Computed values

SnSiO4 in Pmmm was studied in revTPSS, where its cell volume per atom equals 10.3 Å³/atom.
A neutral missing Ir atom in intermetallic CaIrNi in C2/m (36-atom host supercell, chemical potentials taken from the elemental phases) was studied in r²SCAN+SOC (remark: doubtful: it includes the strain energy of another functional's geometry), where its formation enthalpy equals 2.08 eV.
Within SevenNet-0 (machine-learned potential), an intermetallic Co₂Ni₂Cu₃(101̄1) slab in R3̄m (8.5 Å thin film) is found to have a surface energy γ of 1.65 J m-2.
intermetallic FrK₂Au₃Bi₂ in R3̄m was studied in PET-MAD-S 1.6 (machine-learned potential), where its formation enthalpy equals -0.44 eV per atom.
Pb₂Sn₂S₃Se in R3̄m was studied in LDA (remark: doubtful: it includes the strain energy of another functional's geometry), where its formation enthalpy equals -0.55 eV per atom.
Within r²SCAN+rVV10, a Bi atom occupying a Sn lattice site in SnSbAs₂ in R3m (25% Bi substitution) is found to have a density of states within about 0.4 eV of the Fermi energy of 0.341 states/eV per atom.
A sheet of 16H polytype of CdI2 in P63mc (2 layers) was studied in HSE06+D3, where its ionisation energy equals 7.00 eV.
intermetallic SrMgAg₅ in I4̄m2 was studied in PBEsol, where its computed band gap equals 0.00 eV.
an intermetallic Rh₂Ga₅(001) slab in C2/c (7.1 Å thin film) was studied in PBEsol, where its ⟨dNN⟩ equals 2.489 Å, its slab thickness d between the centres of the outermost atoms equals 5.919 Å and its smallest interatomic separation equals 2.472 Å.
intermetallic Hf₄RuZn₃ in P4/mmm was studied in r²SCAN, where its cell volume per atom equals 17.4 Å³/atom.
A neutral O vacancy (next to 4 Mg and 2 Ni) in Mg6CrNiO8 in P4/mmm (32-atom cell) was studied in r²SCAN, where its average outward breathing displacement of the defect's nearest neighbours equals -0.047 Å and its largest displacement of a host atom equals 0.212 Å.
Within r²SCAN, intermetallic ZrTiAg in I4mm is found to have a computed band gap of 0.00 eV.